DFT results

Task: estimate the HSE06 with spin–orbit coupling result for the Si$_{0.53125}$Ge$_{0.46875}$/Ge interface, coherently strained to (110)-oriented Si$_{0.25}$Ge$_{0.75}$.
Answer: conduction-band offset (Ge minus Si$_{0.53125}$Ge$_{0.46875}$) 0.137 eV, valence-band offset (Si$_{0.53125}$Ge$_{0.46875}$ minus Ge) -0.446 eV, calculated band gap E$_{g}$ of Si$_{0.53125}$Ge$_{0.46875}$ 0.955 eV and calculated band gap E$_{g}$ of Ge 0.646 eV